Computed values

- Sc4AlInN6 (space group Pmmm), 1/1 superlattice: DFT-PBE mean distance from Al to its 6 nearest neighbours 2.190 Å